Computed values

With DFT-PBEsol, we obtain for Ce2GdMn6Si6 (space group Fmmm) a mean separation ⟨d⟩ between cerium and its 16 closest neighbors of 3.119 Å.